Computed values

Compound & Space group & Theory & ΔH$_f$ [eV per atom] \\
\hline
Cr1 Hg1 O6 Pb2 & Cmc2$_1$, no. 36 & DFT (r2SCAN) & -1.35 \\
Ba1 Hg1 O2 & P6$_3$/mmc, no. 194 & hybrid DFT (HSE06) & -1.66 \\